Computed values

Formula; Symmetry; System; Theory; Result; measured
(110) chalcopyrite CuTlSe2 surface; -; t_film = 4.1 Å; HSE06; calculated band gap 0.92 eV; -
(110) ZrTi2N3 surface; I4/mmm; t_film = 4.4 Å; PBE; work function φ 2.39 eV; -
6H-ZnS; P63mc; (10-10) surface, 10.9 Å film; PBE+D4; IP 5.08 eV; ZnS (phase not stated): ionisation energy 7.5 eV
TiSiC2; P3m1; vanadium on the Ti site, substitution level 1/9; PBEsol; "a-axis length 3.222 Å; c lattice constant 5.086 Å; ⟨dNN⟩ (dopant site, 4-fold coordination) 1.915 Å; relative change in volume per atom -0.584 %"; -